[HSE06 on r2SCAN geometries] InGaZnO₄ in the amorphous state, O atom (bonded to 1 In and 3 Zn; 3.72 Å from the defect) at interstitial H (charge -1; as a hydroxyl; nearest metals Zn at 2.3 Å, Zn at 2.5 Å, Ga at 2.6 Å, Zn at 2.6 Å and Ga at 2.7 Å) (remark: such values missed their lab check; a learned potential made the glass; metals trap two of the electrons, and in HSE06 such forms are almost never as stable as charge +1; the sign means little, as η is near 1): electric quadrupole coupling constant C_Q of the O-17 nucleus = -3.53 MHz
[HSE06 on r2SCAN geometries] amorphous multicomponent oxide with In, Ga and Zn cations in a mole ratio of 2:1:3, O atom (bonded to 2 In, 1 Ga and 1 Zn at 1.91 to 2.38 Å), melt-quench model no. 1, without defects (remark: such values missed their lab check; a learned potential made the glass): electric quadrupole coupling constant C_Q of the O-17 nucleus = 3.75 MHz
[r2SCAN meta-GGA] amorphous oxide of In and Ga in the atomic ratio 3:1, O atom (bonded to 4 In; 2.63 Å from the defect) at an O vacancy holding one H (charge -1; as H on metal; the missing O was bonded to 3 In and 1 Ga; nearest metals In at 2.0 Å, Ga at 2.1 Å, In at 2.5 Å, In at 3.3 Å and In at 3.6 Å) (remark: such values missed their lab check; a learned potential made the glass; it may ionize in a larger cell; metals trap two of the electrons, and in HSE06 such forms are almost never as stable as charge +1; includes a lasting rearrangement of the glass): electric quadrupole coupling constant C_Q of the O-17 nucleus = -2.27 MHz, electric field gradient asymmetry parameter = 0.23
[HSE06 on r2SCAN geometries] amorphous multicomponent oxide with In, Ga and Zn cations in a mole ratio of 4:2:3, O atom (bonded to 2 In and 1 Zn; 3.53 Å from the defect) at an O vacancy (charge +2; the missing O was bonded to 2 In and 1 Zn; nearest metals Zn at 2.0 Å, In at 2.4 Å, In at 2.6 Å, In at 3.1 Å and Zn at 3.1 Å) (remark: such values missed their lab check; a learned potential made the glass): electric quadrupole coupling constant C_Q of the O-17 nucleus = 4.59 MHz